At the TASK level, N on O's site near the interface of amorphous Al2O3 on amorphous InGaZn4O7 (2.2 Å into the amorphous InGaZn4O7 from interface 1) (remark: one site in one model; shallow levels aren't counted; includes a wider rearrangement of the stack; a more oxidized form may be more stable) shows a stable charge with the Fermi level at the VBM of amorphous InGaZn4O7 of 5 e and a stable charge with the Fermi level at the CBM of amorphous InGaZn4O7 of -1 e. At the HISS level, O interstitial near the amorphous HfO₂/amorphous InGaZn₄O₇ interface (within amorphous InGaZn₄O₇, 1.0 Å off interface 2, attached to 2 O in charge state q = +2, to 2 Hf and 1 Zn in charge state q = -2) (remark: one site in one model; shallow levels aren't counted; includes a wider rearrangement of the stack; the defect moves or rebonds away from this site; its depth differs with its charge) shows a stable charge with the Fermi level at the VBM of amorphous InGaZn4O7 of 2 e and a stable charge with the Fermi level at the CBM of amorphous InGaZn4O7 of -2 e.